Crystal & Space group & System & Method & Result \\
\hline
Bi2 Ge3 Te6 & Cm & V_{Ge}⁰ (site 2 of 3), pure-element reservoirs, 33-atom supercell & optB88-vdW & formation enthalpy 0.93 eV \\
Hf1 O4 Ti1 & Pmma & - & r²SCAN & lattice parameter along the a axis 3.894 Å; b lattice parameter 3.881 Å; c-axis length 10.04 Å \\
Ge1 N2 Sn1 & Ima2 & - & HSE06+D3(BJ) & calculated E_g 1.12 eV \\
β-Sn₃N₄ & - & Ga_{Sn}, 1 of 12 replaced & r²SCAN & lattice parameter along the a axis 8.819 Å; c-axis length 3.412 Å; ⟨d⟩ from the doped site to its 4 NNs 1.940 Å; per-atom volume change ΔV/V_0 -1.456 % \\